First-principles data

1. CsAuMnTe2 in Cmme, parallel spin alignment: DFT (r2SCAN) net magnetic moment μ 1.00 Bohr magnetons per atom
2. NiRu in Pm-3m, same cell size and shape as NiFe: DFT (r2SCAN) net magnetic moment μ 0.00 Bohr magnetons per atom
3. UHg2 in P6/mmm, ε_biax = +3.6% in the (0001) plane, all other strains zero: DFT (PBEsol) net magnetic moment μ 1.12 Bohr magnetons per atom
4. L12 AlCo3: DFT (r2SCAN) net magnetic moment μ 1.13 Bohr magnetons per atom
5. MnNi2Al4 in R-3m: DFT (r2SCAN) net magnetic moment μ 0.47 Bohr magnetons per atom
6. VSe2 in R-3m, same cell size and shape as SnSe2: vdW-DF-C09 net magnetic moment μ 0.38 Bohr magnetons per atom
7. NiB2O4 in C2/c, spins up-down-up-down: PBE0-1/3 net magnetic moment μ 0.00 Bohr magnetons per atom
8. CsK2RhO2 in I4/mmm, +3% (001) biaxial strain: DFT (r2SCAN) net magnetic moment μ 0.33 Bohr magnetons per atom